Calculated properties

formula & case & theory & remark & passivation reaction energy (negative if exothermic) exchanging atoms with grey As and Si (Fermi level at mid-gap of Si0.75Ge0.25) [eV] \\
\hline
a Si dangling bond (backed by two Ge and one Si) with As in place of the Si near the interface of HfO2/SiO2 on Si0.75Ge0.25(001) strained to Si & 0.6 Å into the Si0.75Ge0.25 from interface 4, the lower (001) face of Si0.75Ge0.25 against SiO2 & r2SCAN & one site in one model; not checked against measurements & -1.46 \\